Computed values

compound, symmetry, case, functional, remark, surface formation energy [J/m2], experimental value
Hf4N3, R3m, "(11-20) surface, 6.4 Å film", DFT-PBE, -, 2.33, -
ordered Mg0.5Zn0.5S0.5Se0.5(11-20) surface, P3m1, 4.1 Å thick film, PET-OMat-S (machine-learned potential), -, 0.34, -
beta-MoGe2, I4/mmm, "(110) surface, 11.8 Å film", DFT-PBE, -, 1.67, -
PdAg3(100) surface, Pnnm, 5.0 Å thick film, PET-MAD-S 1.6 (machine-learned potential), -, 1.05, -
rutile (TiO2), -, "(001) surface, 5.9 Å thick film", rigid-ion Morse (force field), doubtful, 1.66, "TiO2 (rutile, P42/mnm): mean surface energy 2.2 J/m² (anhydrous surface)"
Ru2Si, Pnma, "(001) surface, 3.7 Å film", DFT-PBEsol, -, 2.77, -
HfTiO4, C2/m, "(001) surface, 13.0 Å film", DFT-PBE, -, 1.12, -
NaTl-type LiCd, Fd-3m, "(111) surface, 3.9 Å film", PET-MAD-S 1.6 (machine-learned potential), -, 0.56, -
Co(111) surface, Fm-3m, 18.0 Å thick film, WC, doubtful: it includes the strain energy of another functional's geometry, 2.40, "Co (Fm-3m): mean surface energy 1.95 J/m² (solid-vapour, near melting point)"
In2GaP3, P3m1, "(11-20) surface, 6.1 Å film", DFT-PBEsol, -, 0.74, -
HfMoCN, P3m1, "(11-20) surface, 5.9 Å film", DFT (LDA), doubtful: it includes the strain energy of another functional's geometry, 3.20, -
zinc-blende GaP(110) surface, -, 7.7 Å thick film, DFT-PBEsol, -, 0.87, "surface energy 0.94 J/m² ((110) face, fracture energy, fracture experiments)"
TaNbC(11-20) surface, P3m1, 7.8 Å thick film, DFT-PBE, -, 3.22, -
FeTa2O6, P42/mnm, "(100) surface, 9.6 Å film", DFT-r2SCAN, doubtful: it includes the strain energy of another functional's geometry, 1.24, -
β1-NiZn, P4/mmm, "(110) surface, 9.4 Å film", DFT-PBEsol, -, 1.93, -
ordered In0.5Ga0.5P0.5As0.5(11-20) surface, P3m1, 8.1 Å thick film, PBE+D4, doubtful: it includes the strain energy of another functional's geometry, 0.61, -
osbornite (TiN), -, "(001) surface, 19.1 Å thick film", rev-vdW-DF2, doubtful: it includes the strain energy of another functional's geometry, 1.67, -
Mg3SSe2(10-10) surface, P-3m1, 13.1 Å thick film, LAK, doubtful: it includes the strain energy of another functional's geometry, 1.01, -
Y2PtZn(110) surface, P4/mmm, 10.1 Å thick film, PET-OMat-S (machine-learned potential), -, 0.94, -
TiTaSi4(110) surface, F222, 8.3 Å thick film, rSCAN, doubtful: it includes the strain energy of another functional's geometry, 2.53, -
TlBi2, P6/mmm, "(11-20) surface, 14.4 Å film", PET-OMAD-S (machine-learned potential), -, 0.32, -
Fe4Ni(100) surface, C2/m, 5.7 Å thick film, revPBE, doubtful: it includes the strain energy of another functional's geometry, 2.71, -
Ca4ZnO5(110) surface, I4/m, 5.3 Å thick film, DFT-PBE, -, 1.10, -
Be3Ni(100) surface, I4/mmm, 7.8 Å thick film, DFT-PBE, doubtful: it includes the strain energy of another functional's geometry, 2.33, -